Simulation summary

O vacancy in the vicinity of the a-InGa₃Zn₂O₈/a-Al₂O₃ interface, 5.2 Å into the amorphous Al2O3 from interface 1, at a site bonded to 4 Al by r2SCAN (remark: one site in one model; one charge is only metastable; the same calculation in HSE06 missed its lab check) -> (+1/0) charge transition level above the VBM of amorphous InGa₃Zn₂O₈ 2.81 eV
H interstitial near the amorphous HfO₂/amorphous InGa₃Zn₂O₈ interface, 1.9 Å into the amorphous InGa3Zn2O8 from interface 2, bonded to 1 O at charge +1, bonded to 1 In at charge -1 by HSE06 (remark: one site in one model; one charge is only metastable; the glass itself may hold the carrier; includes a wider rearrangement of the stack; this method missed its lab check) -> (+1/-1) charge transition level above the VBM of amorphous InGa₃Zn₂O₈ 3.77 eV, EC − Et (+1/-1, a-InGa₃Zn₂O₈) -0.91 eV, (+1/-1) charge transition level above the VBM of amorphous HfO₂ 3.64 eV, EC − Et (+1/-1, a-HfO₂) 1.91 eV